Task: estimate the isotropic Eliashberg theory in r2SCAN result for Ba₂Cd intermetallic [I4/mmm].
Answer: superconducting critical temperature Tc (isotropic Migdal–Eliashberg, r2SCAN) 0.1 K

Q: What does isotropic Eliashberg theory in r2SCAN give for Li3Tl [Fm-3m]?
A: The superconducting critical temperature Tc (isotropic Migdal–Eliashberg, r2SCAN) is 1.6 K.

Task: estimate the isotropic Eliashberg theory in r2SCAN result for Ti₄Tc intermetallic [I4/m].
Answer: superconducting critical temperature Tc (isotropic Migdal–Eliashberg, r2SCAN) 8.8 K

Task: estimate the isotropic Eliashberg theory in r2SCAN result for ZrTc2 [Fd-3m].
Answer: superconducting critical temperature Tc (isotropic Migdal–Eliashberg, r2SCAN) 20.2 K
Experimentally, ZrTc2 (C14, P63/mmc) has a superconducting temperature of 7.6 K.

Q: What does isotropic Eliashberg theory in r2SCAN give for YAlSi2 [P-3m1]?
A: The superconducting critical temperature Tc (isotropic Migdal–Eliashberg, r2SCAN) is 0.3 K.

Task: estimate the isotropic Eliashberg theory in r2SCAN result for YBeCl (yttrium beryllium chloride) [P3̄m1].
Answer: superconducting critical temperature Tc (isotropic Migdal–Eliashberg, r2SCAN) 2.3 K

Task: estimate the isotropic Eliashberg theory in r2SCAN result for CaCuSi (calcium copper silicide) [P6̄m2].
Answer: superconducting critical temperature Tc (isotropic Migdal–Eliashberg, r2SCAN) 0.1 K

Task: estimate the isotropic Eliashberg theory in r2SCAN result for LiSn₂As₂ (lithium tin arsenide) [R3̄m].
Answer: superconducting critical temperature Tc (isotropic Migdal–Eliashberg, r2SCAN) 2.7 K